Formula, System, Theory, Remark, "C 1s core-level binding energy (CLBE, from the surface's pre-adsorption vacuum level, aligned to one measured peak) [eV]"
α-cristobalite SiO2(101) with 4.9 single silanols per nm², "C atom (in C12H34HfN4; bonded to 2 H, N and C; one of 4 alike) of reacted Hf(NEtMe)4 (turned into C12H34HfN4 (with H2 from the slab, on O)), coverage 0.61 per nm²", PBEsol ΔSCF on r²SCAN+rVV10 geometries, "its lab check passed, but had no case like this; other products may be lower", 291.81